Within r2SCAN+rVV10 with HSE06 band edges, P-3m1 MgCl2(0001) on P41212 SiO2(101) is found to have a valence offset (film less substrate) of -1.13 eV and a conduction offset (film less substrate) of -1.68 eV.

Within r2SCAN+rVV10 with HSE06 band edges, an orthorhombic Ag2O3(010)/β-In2S3(001) stack is found to have a valence offset (film less substrate) of -0.488 eV and a conduction offset (film less substrate) of -0.719 eV.

a cubic PbSe(110)/trigonal SiO2(01-11) stack was studied in r2SCAN+rVV10 with HSE06 band edges, where its valence offset (film less substrate) equals 3.65 eV and its conduction offset (film less substrate) equals -3.90 eV.

Within r2SCAN+rVV10 with HSE06 band edges, a cubic KCl(100)/orthorhombic YCuS2(100) stack is found to have a valence offset (film less substrate) of -2.32 eV and a conduction offset (film less substrate) of 1.62 eV.

Within r2SCAN+rVV10 with HSE06 band edges, P63/mmc BN(0001) on R-3m MgAl2Se4(0001) is found to have a valence offset (film less substrate) of -1.55 eV and a conduction offset (film less substrate) of 2.01 eV.

a cubic SrSe(100)/tetragonal HgCdTe2(001) [zincblende (100)] stack was studied in r2SCAN+rVV10 with HSE06 band edges, where its valence offset (film less substrate) equals -0.807 eV and its conduction offset (film less substrate) equals 1.70 eV.

Within r2SCAN+rVV10 with HSE06 band edges, Fd-3m ZnAl2O4(110) on Fd-3m CoAl2O4(110) is found to have a valence offset (film less substrate) of -1.29 eV and a conduction offset (film less substrate) of -0.342 eV.

a rhombohedral BaTiF6(11-20)/cubic AlAs(110) stack was studied in r2SCAN+rVV10 with HSE06 band edges, where its valence offset (film less substrate) equals -5.93 eV and its conduction offset (film less substrate) equals -1.27 eV.

a hexagonal BeO(10-10)/orthorhombic CsO(011) stack was studied in r2SCAN+rVV10 with HSE06 band edges, where its valence offset (film less substrate) equals -5.50 eV and its conduction offset (film less substrate) equals 0.867 eV.

a rock-salt LiI(100)/orthorhombic RuP2(101) stack was studied in r2SCAN+rVV10 with HSE06 band edges, where its valence offset (film less substrate) equals -1.59 eV and its conduction offset (film less substrate) equals 2.33 eV.

Within r2SCAN+rVV10 with HSE06 band edges, a chalcopyrite CuAlTe2(110)/zinc-blende ZnTe(110) stack is found to have a valence offset (film less substrate) of 0.166 eV and a conduction offset (film less substrate) of 0.243 eV.

Within r2SCAN+rVV10 with HSE06 band edges, R-3m RbPrSe2(10-14) on I4/mmm SnF4(001) (remark: 4f levels left out) is found to have a valence offset (film less substrate) of 5.42 eV and a conduction offset (film less substrate) of 2.39 eV.

Within r2SCAN+rVV10 with HSE06 band edges, Fm-3m CaF2(111) on P21/m TiS3(10-1) is found to have a valence offset (film less substrate) of -4.46 eV and a conduction offset (film less substrate) of 3.95 eV.

Within r2SCAN+rVV10 with HSE06 band edges, Fm-3m Mg2Sn(111) on C2/m As2Te3(001) is found to have a valence offset (film less substrate) of 0.517 eV and a conduction offset (film less substrate) of -0.107 eV.

Within r2SCAN+rVV10 with HSE06 band edges, an orthorhombic AlGaN2(100) [wurtzite (11-20)]/orthorhombic RbO(011) stack is found to have a valence offset (film less substrate) of -2.01 eV and a conduction offset (film less substrate) of -1.12 eV.

Within r2SCAN+rVV10 with HSE06 band edges, Fm-3m SrO(100) on I4/mmm Ca4P2O(001) is found to have a valence offset (film less substrate) of -2.19 eV and a conduction offset (film less substrate) of 0.554 eV.

Within r2SCAN+rVV10 with HSE06 band edges, a tetragonal Ga2AsP(112) [zincblende (110)]/orthorhombic Bi2SiO5(110) stack is found to have a valence offset (film less substrate) of 2.39 eV and a conduction offset (film less substrate) of 0.415 eV.

Within r2SCAN+rVV10 with HSE06 band edges, a trigonal MgI2(0001)/orthorhombic Zn2SnO4(101) [spinel (111)] stack is found to have a valence offset (film less substrate) of -1.05 eV and a conduction offset (film less substrate) of 0.276 eV.

a cubic Li3Sb(110)/cubic RbI(110) stack, lattice match 2 was studied in r2SCAN+rVV10 with HSE06 band edges, where its valence offset (film less substrate) equals 3.51 eV and its conduction offset (film less substrate) equals -0.0660 eV.

a PbFCl-type LaSF(001)/rhombohedral Cs2O(10-14) stack was studied in r2SCAN+rVV10 with HSE06 band edges, where its valence offset (film less substrate) equals -1.96 eV and its conduction offset (film less substrate) equals -1.88 eV.

Within r2SCAN+rVV10 with HSE06 band edges, an orthorhombic perovskite NaMgF3(010)/M'-GdTaO4(001) stack (remark: 4f levels left out) is found to have a valence offset (film less substrate) of -1.76 eV and a conduction offset (film less substrate) of 2.24 eV.

Within r2SCAN+rVV10 with HSE06 band edges, a rock-salt KI(110)/cubic Sc2O3(110) stack is found to have a valence offset (film less substrate) of 0.576 eV and a conduction offset (film less substrate) of -0.398 eV.

a cubic Na2Se(110)/rhombohedral Ba3As2O8(01-12) stack, lattice match 2 was studied in r2SCAN+rVV10 with HSE06 band edges, where its valence offset (film less substrate) equals 2.58 eV and its conduction offset (film less substrate) equals -0.737 eV.

Within r2SCAN+rVV10 with HSE06 band edges, a tetragonal SrHCl(001)/cubic ZnS(110) stack is found to have a valence offset (film less substrate) of -0.426 eV and a conduction offset (film less substrate) of 1.21 eV.

a trigonal MgBr2(0001)/β-TeO3(0001) stack was studied in r2SCAN+rVV10 with HSE06 band edges, where its valence offset (film less substrate) equals 2.63 eV and its conduction offset (film less substrate) equals 4.94 eV.

a rhombohedral KLaS2(0001)/rhombohedral RbSmS2(0001) stack, lattice match 2 was studied in r2SCAN+rVV10 with HSE06 band edges (remark: 4f levels left out), where its valence offset (film less substrate) equals -0.210 eV and its conduction offset (film less substrate) equals 0.146 eV.

Within r2SCAN+rVV10 with HSE06 band edges, a cubic SrZrO3(110)/tetragonal HfO2(100) stack is found to have a valence offset (film less substrate) of 0.201 eV and a conduction offset (film less substrate) of -1.25 eV.

Within r2SCAN+rVV10 with HSE06 band edges, a hexagonal ZnO(11-20)/cubic BeSe(110) stack is found to have a valence offset (film less substrate) of -1.67 eV and a conduction offset (film less substrate) of -2.49 eV.

Fm-3m BaSe(100) on F-43m ZnTe(110) was studied in r2SCAN+rVV10 with HSE06 band edges, where its valence offset (film less substrate) equals -0.694 eV and its conduction offset (film less substrate) equals -0.0601 eV.

Within r2SCAN+rVV10 with HSE06 band edges, a cubic AgCl(100)/rhombohedral NaHoS2(10-14) stack (remark: 4f levels left out) is found to have a valence offset (film less substrate) of 0.0116 eV and a conduction offset (film less substrate) of -0.740 eV.

Within r2SCAN+rVV10 with HSE06 band edges, P42/mnm ZnF2(100) on I41/amd ZrSiO4(110), fit 2 is found to have a valence offset (film less substrate) of -1.33 eV and a conduction offset (film less substrate) of -1.67 eV.

Within r2SCAN+rVV10 with HSE06 band edges, a rhombohedral InSe(0001)/rhombohedral RbTmO2(0001) stack (remark: 4f levels left out) is found to have a valence offset (film less substrate) of -0.783 eV and a conduction offset (film less substrate) of -4.78 eV.